DFT results

formula; space group; case; method; remark; specific surface energy [J/m^2]
pyrite-type GeN2(001) surface; Pa-3; 9.4 Å thick film; HISS; doubtful: it includes the strain energy of another functional's geometry; 2.02